Calculated properties

Formula & System & Functional & Remark & Position of the maximum in the electron ionisation cross-section [eV] \\
\hline
gaseous AlH2(NiPr2) & name: (diisopropylamido)dihydridoaluminium & binary-encounter-Bethe (BEB) theory on G0W0 levels//ωB97X-D3(BJ) & not checked against measurements & 70 \\